Computed values

1. HfO2 [Pca21], Sc on Hf's site next to Ta on Hf's site, charge -1, spin 1/2, about C1 symmetry, nucleus: Hf with 7 O at 2.04 to 2.25 Å, 3.51 Å from the atom with the most spin: PBEsol on HSE06 geometries (remark: the electron may be partly the host's own) atomic spin population (Voronoi partitioning) 0.006 electrons